Simulation summary

| compound | space group | method | result |
|---|---|---|---|
| AlGa6Zr | Cmmm | r2SCAN | absorptive part of the interband relative permittivity at 0.5 eV 94; absorptive part of the interband relative permittivity at 0.75 eV 81; absorptive part of the interband relative permittivity at 1 eV 74; absorptive part of the interband relative permittivity at 1.25 eV 54; absorptive part of the interband relative permittivity at 1.5 eV 49; absorptive part of the interband relative permittivity at 2 eV 37 |
| SnBiSe | R3m | r2SCAN+rVV10 | absorptive part of the interband relative permittivity at 3 eV 22; absorptive part of the interband relative permittivity at 5 eV 6.3 |
| Al4Ag2La | Cmmm | r2SCAN | absorptive part of the interband relative permittivity at 3 eV 14; absorptive part of the interband relative permittivity at 5 eV 4.8 |
| Ru3Y3Ge2Si | P-62m | r2SCAN | absorptive part of the interband relative permittivity at 0.5 eV 4.2; absorptive part of the interband relative permittivity at 0.75 eV 29; absorptive part of the interband relative permittivity at 1 eV 30; absorptive part of the interband relative permittivity at 1.25 eV 24; absorptive part of the interband relative permittivity at 1.5 eV 25; absorptive part of the interband relative permittivity at 2 eV 14 |
| Sn5RhLa3 | P-62m | r2SCAN | absorptive part of the interband relative permittivity at 0.5 eV 60; absorptive part of the interband relative permittivity at 0.75 eV 31; absorptive part of the interband relative permittivity at 1 eV 24; absorptive part of the interband relative permittivity at 1.25 eV 28; absorptive part of the interband relative permittivity at 1.5 eV 26; absorptive part of the interband relative permittivity at 2 eV 19 |
| CuPd2Mg3 | P4/mmm | r2SCAN | absorptive part of the interband relative permittivity at 3 eV 6.1; absorptive part of the interband relative permittivity at 5 eV 3.9 |
| Ta4Ir5Ga | Pmmm | r2SCAN | absorptive part of the interband relative permittivity at 0.5 eV 60; absorptive part of the interband relative permittivity at 0.75 eV 40; absorptive part of the interband relative permittivity at 1 eV 24; absorptive part of the interband relative permittivity at 1.25 eV 14; absorptive part of the interband relative permittivity at 1.5 eV 13; absorptive part of the interband relative permittivity at 2 eV 20 |
| Bi2CuSr | I4/mmm | r2SCAN+rVV10 | absorptive part of the interband relative permittivity at 0.5 eV 46; absorptive part of the interband relative permittivity at 0.75 eV 37; absorptive part of the interband relative permittivity at 1 eV 15; absorptive part of the interband relative permittivity at 1.25 eV 5.3; absorptive part of the interband relative permittivity at 1.5 eV 3.2; absorptive part of the interband relative permittivity at 2 eV 3.3 |
| Ti3Te | Pm-3m | r2SCAN | absorptive part of the interband relative permittivity at 3 eV 10; absorptive part of the interband relative permittivity at 5 eV 7.8 |
| Ga5ZnNi6 | Cmmm | r2SCAN | absorptive part of the interband relative permittivity at 3 eV 7.5; absorptive part of the interband relative permittivity at 5 eV 7.2 |
| Pd3InAl2 | P4/mmm | r2SCAN | absorptive part of the interband relative permittivity at 3 eV 9.6; absorptive part of the interband relative permittivity at 5 eV 6.6 |
| PdTi3O | I4/mcm | r2SCAN | absorptive part of the interband relative permittivity at 0.5 eV 55; absorptive part of the interband relative permittivity at 0.75 eV 48; absorptive part of the interband relative permittivity at 1 eV 38; absorptive part of the interband relative permittivity at 1.25 eV 31; absorptive part of the interband relative permittivity at 1.5 eV 26; absorptive part of the interband relative permittivity at 2 eV 17 |
| Ca2In5Sn5 | P-1 | r2SCAN | absorptive part of the interband relative permittivity at 0.5 eV 171; absorptive part of the interband relative permittivity at 0.75 eV 96; absorptive part of the interband relative permittivity at 1 eV 58; absorptive part of the interband relative permittivity at 1.25 eV 42; absorptive part of the interband relative permittivity at 1.5 eV 35; absorptive part of the interband relative permittivity at 2 eV 22 |
| SrCaAgZn | Amm2 | r2SCAN | absorptive part of the interband relative permittivity at 0.5 eV 79; absorptive part of the interband relative permittivity at 0.75 eV 45; absorptive part of the interband relative permittivity at 1 eV 24; absorptive part of the interband relative permittivity at 1.25 eV 19; absorptive part of the interband relative permittivity at 1.5 eV 15; absorptive part of the interband relative permittivity at 2 eV 8.9 |
| CuPtNi | Imm2 | r2SCAN | absorptive part of the interband relative permittivity at 0.5 eV 87; absorptive part of the interband relative permittivity at 0.75 eV 57; absorptive part of the interband relative permittivity at 1 eV 36; absorptive part of the interband relative permittivity at 1.25 eV 33; absorptive part of the interband relative permittivity at 1.5 eV 33; absorptive part of the interband relative permittivity at 2 eV 21 |
| Co2La8Ca | C2/m | r2SCAN | absorptive part of the interband relative permittivity at 0.5 eV 75; absorptive part of the interband relative permittivity at 0.75 eV 54; absorptive part of the interband relative permittivity at 1 eV 42; absorptive part of the interband relative permittivity at 1.25 eV 35; absorptive part of the interband relative permittivity at 1.5 eV 29; absorptive part of the interband relative permittivity at 2 eV 23 |
| Sr2PtScO6 | Fm-3m | r2SCAN | absorptive part of the interband relative permittivity at 0.5 eV 1.5; absorptive part of the interband relative permittivity at 0.75 eV 0.33; absorptive part of the interband relative permittivity at 1 eV 0.14; absorptive part of the interband relative permittivity at 1.25 eV 0.09; absorptive part of the interband relative permittivity at 1.5 eV 0.23; absorptive part of the interband relative permittivity at 2 eV 0.95 |
| Cu2La2AsO2Se | P4mm | r2SCAN | absorptive part of the interband relative permittivity at 3 eV 2.4; absorptive part of the interband relative permittivity at 5 eV 4.8 |
| Nb3Ti3GeSi2 | P-62m | r2SCAN | absorptive part of the interband relative permittivity at 3 eV 14; absorptive part of the interband relative permittivity at 5 eV 9.7 |
| CoY2C | Immm | r2SCAN+rVV10 | absorptive part of the interband relative permittivity at 3 eV 7.9; absorptive part of the interband relative permittivity at 5 eV 4.4 |
| Pt9Nb2Sc | P4/mmm | r2SCAN | absorptive part of the interband relative permittivity at 0.5 eV 36; absorptive part of the interband relative permittivity at 0.75 eV 22; absorptive part of the interband relative permittivity at 1 eV 36; absorptive part of the interband relative permittivity at 1.25 eV 35; absorptive part of the interband relative permittivity at 1.5 eV 29; absorptive part of the interband relative permittivity at 2 eV 36 |
| NiBaSb2 | Fmm2 | r2SCAN+rVV10 | absorptive part of the interband relative permittivity at 3 eV 6.1; absorptive part of the interband relative permittivity at 5 eV 8.4 |
| In3RhMg4 | P4/mmm | r2SCAN | absorptive part of the interband relative permittivity at 0.5 eV 99; absorptive part of the interband relative permittivity at 0.75 eV 41; absorptive part of the interband relative permittivity at 1 eV 36; absorptive part of the interband relative permittivity at 1.25 eV 35; absorptive part of the interband relative permittivity at 1.5 eV 22; absorptive part of the interband relative permittivity at 2 eV 14 |
| Zn4AuCu8 | Pmm2 | r2SCAN | absorptive part of the interband relative permittivity at 0.5 eV 98; absorptive part of the interband relative permittivity at 0.75 eV 49; absorptive part of the interband relative permittivity at 1 eV 28; absorptive part of the interband relative permittivity at 1.25 eV 22; absorptive part of the interband relative permittivity at 1.5 eV 16; absorptive part of the interband relative permittivity at 2 eV 8.1 |